## F6 Na1 V2 (C2/m)
PBE+U results
remark: the magnetic order is undecided
largest atomic moment: 1.90 μB
magnetisation: 0.47 T
lead of parallel spins over the best other order: 0.0 meV per magnetic atom